Computed values

Mg5Au in R32 by WC → average DOS within approximately ±0.2 eV of the Fermi level 0.311 states/eV per atom
Pt3Zn3Sb2 in Pmm2, No. 25, at 8 GPa by PBEsol → average DOS within approximately ±0.2 eV of the Fermi level 0.379 states/eV per atom
SnGeN2 in Ima2, No. 46, +1.2% shear strain between [001] and [100] by PBEsol → mh* (harmonic average over directions) 0.582 m_e, strain energy per atom 0.298 meV/atom, stress in shear 0.587 GPa
Li2NiHfS4 in P2/m by PBE (remark: doubtful: it includes the strain energy of another functional's geometry) → formation energy per atom -1.12 eV/atom
rock-salt MgSe in Fm-3m, -1.2% biaxial strain in the (111) plane by PBEsol → volume per atom 19.9 Å3/atom
PbSnCl4, sheet, +1% uniaxial strain along a shortest lattice vector by r2SCAN → electron affinity (EA) 4.25 eV
WSSe, 2D sheet, +1.2% biaxial strain in its plane by PET-OMAD-S (machine-learned potential) (remark: without LO-TO splitting) → maximum zone-center phonon frequency (no LO-TO splitting) 410 cm^-1
RuRhCo2Al4 in Pmm2, No. 25, +0.5% uniaxial strain along [001] by WC → average DOS within approximately ±0.4 eV of the Fermi level 0.400 states/eV per atom
GaAlS3 in Cc, +0.75% biaxial strain in the (001) plane by PET-OMat-S (machine-learned potential) → volume per atom 23.1 Å3/atom
Ca3NAs in Pm-3m, on the lattice of Ca3NP by PBE (remark: without LO-TO splitting) → maximum zone-center phonon frequency (no LO-TO splitting) 368 cm^-1
Co3Ag3Sb2 in P4mm, No. 99 by PBEsol → ρ 9.898 g/cm^3, nearest-neighbor distance averaged over all atoms 2.630 Å, a-axis length 3.956 Å, c 7.976 Å, mean bond length between the Ag site and its 12 nearest neighbours 2.913 Å
corundum-type In2O3 in R-3c, No. 167 by HSE06 → computed energy band gap 2.43 eV; vs measured: band gap = 3.0 eV (corundum type, approximate)
BaGa2Al2 in C2/m, No. 12 by PBE → formation energy per atom -0.40 eV/atom
Mn4GeS8 in F-43m, No. 216 by PET-OMat-S (machine-learned potential) (remark: without LO-TO splitting) → maximum zone-center phonon frequency (no LO-TO splitting) 439 cm^-1
KLiTa2O6 in R32, No. 155, at 2 GPa by PBEsol → computed energy band gap 2.61 eV
ZnSe in P63mc, No. 186, on the lattice of ZnS by PBEsol → nearest-neighbor distance averaged over all atoms 2.319 Å, mean bond length between the Se site and its 4 nearest neighbours 2.321 Å
CuSn4P3 in P-6m2, No. 187, at 1 GPa by r2SCAN → average DOS within approximately ±0.2 eV of the Fermi level 0.423 states/eV per atom
MoSn2S6 in C2/m, No. 12, -3.6% biaxial strain in the (001) plane, other dimensions held by HSE06 → highest spin moment of any atom 1.696 μ_B
HfTaSe2Te2, 2D sheet by PBE (remark: doubtful: it includes the strain energy of another functional's geometry) → formation energy per atom -0.78 eV/atom
Sr2MnB2O6 in P21/c, No. 14 by r2SCAN → highest spin moment of any atom 4.550 μ_B
BaFe4O6 in C2/m by PBE+U → volume per atom 12.4 Å3/atom
Cd2Zn2Se3Te in Cm, -4.5% biaxial strain in the (001) plane, other dimensions held by SevenNet-0 (machine-learned potential) → strain energy per atom 37.76 meV/atom, direction-averaged in-plane stress σip (positive for tension) -5.269 GPa
WS3 in P6/mmm by PET-OMAD-S (machine-learned potential) → shear modulus (VRH average) 38.16 GPa, Hill Young's modulus EH 98.11 GPa, elastic stiffness constant C11 151.7 GPa, elastic stiffness constant C12 37.91 GPa, elastic stiffness constant C13 25.43 GPa, elastic stiffness constant C33 209.5 GPa
Ge2N2O in Cmc21, No. 36 by PBE → mh* (harmonic average over directions) 1.516 m_e